{"formula": "cubic CoFe", "sg": "Pm-3m", "case": "under uniaxial tension along [110], all other stress components relaxed", "xc": "DFT (PBEsol)", "remark": "past the first instability in PBEsol", "ΔV/V_0 at 15% tensile strain [%]": 8.3, "ΔV/V_0 at 17.5% tensile strain [%]": 9.9, "ΔV/V_0 at 20% tensile strain [%]": 11.4, "ΔV/V_0 at 22.5% tensile strain [%]": 13.1, "ΔV/V_0 at 25% tensile strain [%]": 14.9, "ΔV/V_0 at 27.5% tensile strain [%]": 16.3}
{"formula": "AlN", "sg": "P63mc", "case": "ordered alloy with beryllium at a site fraction x = 1/8 on the aluminum sublattice, WZ structure, P3m1 Al7BeN8 cell, charge state q = 0, tension ∥ [0001], other σ_ij = 0", "xc": "DFT (r2SCAN)", "remark": "the cell distorts with no load, and only one orientation of that was followed", "ΔV/V_0 at 1% tensile strain [%]": 0.7, "ΔV/V_0 at 2.5% tensile strain [%]": 1.7, "ΔV/V_0 at 5% tensile strain [%]": 3.5, "ΔV/V_0 at 7.5% tensile strain [%]": 5.4, "ΔV/V_0 at 10% tensile strain [%]": 7.4, "ΔV/V_0 at 12.5% tensile strain [%]": 9.5}
{"formula": "GaN", "sg": "P63mc", "case": "ordered alloy with Ge on 1 of 8 Ga sites, wurtzite structure, neutral Ga7GeN8 cell of symmetry P3m1, in tension along [0001], other stresses relaxed", "xc": "DFT (r2SCAN)", "remark": "run without spin, though a magnetic state lies lower at the highest stress", "ΔV/V_0 at 11.9% tensile strain [%]": 7.6, "ΔV/V_0 at 12.5% tensile strain [%]": 8.1, "ΔV/V_0 at 13.1% tensile strain [%]": 8.7, "ΔV/V_0 at 13.8% tensile strain [%]": 9.2, "ΔV/V_0 at 14.4% tensile strain [%]": 9.8, "ΔV/V_0 at 15% tensile strain [%]": 10.6}
{"formula": "hexagonal SiC", "sg": "P63mc", "case": "B4 structure, fully relaxed (pure) shear in the (0001)[1-100] system", "xc": "DFT (r2SCAN)", "relative volume change at 21% shear strain [%]": -0.6, "relative volume change at 24.5% shear strain [%]": -0.8, "relative volume change at 28% shear strain [%]": -1.2, "relative volume change at 31.5% shear strain [%]": -1.7, "relative volume change at 33.2% shear strain [%]": -2.0, "relative volume change at 35% shear strain [%]": -2.4}
{"formula": "FeAl", "sg": "Pm-3m", "case": "in tension along [111], other stresses relaxed", "xc": "DFT (r2SCAN)", "remark": "a lower, probably false magnetic state was set aside; run without spin, though a magnetic state lies lower at the highest stress; past the first instability in r2SCAN", "ΔV/V_0 at 17.5% tensile strain [%]": 9.9, "ΔV/V_0 at 20% tensile strain [%]": 11.0, "ΔV/V_0 at 22.5% tensile strain [%]": 12.2, "ΔV/V_0 at 25% tensile strain [%]": 13.6, "ΔV/V_0 at 27.5% tensile strain [%]": 14.7, "ΔV/V_0 at 30% tensile strain [%]": 15.9}
{"formula": "hexagonal ZnO", "sg": "P63mc", "case": "hexagonal wurtzite, one-dimensional strain perpendicular to (11-20), lateral cell dimensions kept constant", "xc": "DFT (r2SCAN)", "ΔV/V_0 at 18% tensile strain [%]": 18.0}
{"formula": "cubic PtAl2", "sg": "Fm-3m", "case": "cubic fluorite, constant equitriaxial tension of 2 GPa plus stretching along [111], other σ components relaxed, Δσ and Δε taken from the equitriaxial state", "xc": "DFT (r2SCAN)", "ΔV/V_0 at 1% tensile strain [%]": 0.3, "ΔV/V_0 at 2.5% tensile strain [%]": 0.8, "ΔV/V_0 at 5% tensile strain [%]": 1.5, "ΔV/V_0 at 7.5% tensile strain [%]": 2.3, "ΔV/V_0 at 10% tensile strain [%]": 2.9, "ΔV/V_0 at 12.5% tensile strain [%]": 3.2}
{"formula": "W", "sg": "Im-3m", "case": "ordered alloy with niobium at a site fraction x = 1/16 on the tungsten sublattice, W15Nb cell in Pm-3m, no net charge, uniaxial-stress tension in [100], other stress components zero", "xc": "DFT (r2SCAN)", "ΔV/V_0 at 15% tensile strain [%]": 5.3, "ΔV/V_0 at 17.5% tensile strain [%]": 5.7, "ΔV/V_0 at 18.8% tensile strain [%]": 5.9, "ΔV/V_0 at 20% tensile strain [%]": 5.9}
{"formula": "InP", "sg": "F-43m", "case": "ordered alloy with silicon at a site fraction x = 1/8 on the phosphorus sublattice, In8P7Si (F-43m), uncharged cell, stretched in the [111] direction with all other strains free to relax", "xc": "DFT (r2SCAN)", "ΔV/V_0 at 15% tensile strain [%]": 9.1, "ΔV/V_0 at 17.5% tensile strain [%]": 11.5, "ΔV/V_0 at 18.8% tensile strain [%]": 12.7, "ΔV/V_0 at 20% tensile strain [%]": 14.4}
{"formula": "hexagonal InN", "sg": "P63mc", "case": "B4 structure, fully relaxed (pure) shear in the (0001)[2-1-10] system", "xc": "DFT (r2SCAN)", "relative volume change at 1.4% shear strain [%]": 0.0, "relative volume change at 3.5% shear strain [%]": 0.0, "relative volume change at 7% shear strain [%]": -0.2, "relative volume change at 10.5% shear strain [%]": -0.4, "relative volume change at 14% shear strain [%]": -0.7, "relative volume change at 17.5% shear strain [%]": -1.1}
{"formula": "GaAs", "sg": "F-43m", "case": "ordered alloy with silicon at a site fraction x = 1/8 on the arsenic sublattice, neutral Ga8As7Si supercell, space group F-43m, (111)[11-2] shear, all other stress components relaxed", "xc": "DFT (r2SCAN)", "relative volume change at 42% shear strain [%]": -4.5}
{"formula": "RuSi", "sg": "Pm-3m", "case": "under a constant hydrostatic tension of 2 GPa, in shear on (110) along [001], other stresses relaxed, stress and strain counted from the hydrostatic state", "xc": "DFT (r2SCAN)", "remark": "past the first instability in r2SCAN", "relative volume change at 14% shear strain [%]": 1.6, "relative volume change at 17.5% shear strain [%]": 2.5, "relative volume change at 21% shear strain [%]": 3.4, "relative volume change at 24.5% shear strain [%]": 4.4, "relative volume change at 28% shear strain [%]": 5.4, "relative volume change at 31.5% shear strain [%]": 6.5}